Simulation summary

SnGeSi in Cm, #8 by PBE → shortest distance between non-H atoms 2.433 angstrom